Computed values

With r2SCAN meta-GGA, we obtain for a Bi substitutional on Mg in cubic MgO₂ (space group Pa-3) (1 in 16) a cell spin magnetic moment of 1 μB and a largest on-site spin moment of 0.457 μB. With WC, we obtain for a neutral missing Pd atom (site 2 of 4) in monoclinic AgPd₈Zn₂ (space group C2/m) (33-atom cell, from the pure elements) (remark: doubtful: it includes the strain energy of another functional's geometry) a formation enthalpy of 1.5 eV. With r2SCAN+SOC, we obtain for orthorhombic Mo₄TaW₃ (space group Immm) (remark: doubtful: it includes the strain energy of another functional's geometry) a ΔHf of -0.1 eV/atom. With HSEsol, we obtain for B substituting for C (site 2 of 2) in Ti4AgC3 (space group P63/mmc) (16.7% B) an average DOS within approximately ±0.4 eV of the Fermi level of 0.388 states/eV per atom. Calculations on the (010) surface of monoclinic CoO₆ReSr₂ (space group P2₁/c) (11.0 Å film) with CHGNet 0.3.0 (machine-learned potential) (remark: not the ground state) yield a specific surface energy of 0.7 J m-2. With MACE-MPA-0 (machine-learned potential), we obtain for NiPd3Ti4 (space group Cm) (remark: doubtful: the cell and its end members may not have kept one structure) a mixing energy relative to NiTi and PdTi in the P21/m structure of 25.19 meV atom⁻¹. Calculations on the (100) surface of YNiGe2 (space group Cmcm) (6.1 Å film) with r2SCAN+rVV10 (remark: doubtful: it includes the strain energy of another functional's geometry) yield a specific surface energy of 1.6 J m-2. Calculations on monoclinic B₄Co₂NiPt (space group Cm) with SG4 yield a mean atomic volume of 8 Å³ per atom.